Formula, Symmetry, System, Method, Surface energy σ [J m⁻²]
BaCoFeAs2, I-4m2, "(100) surface, 3.9 Å film", CHGNet 0.3.0 (machine-learned potential), 0.62